Ti₄ZrSe₁₀ (P3̄m1) by rev-vdW-DF2 → cell volume per atom 22.1 A^3/atom
GaInN₂ (P3̄m1) by SCAN+rVV10 → cell volume per atom 13.0 A^3/atom